Calculated properties

Ca2SSe (P-4m2)
functional: QSGW
calculated lowest direct band-gap energy E_dir: 5.439 eV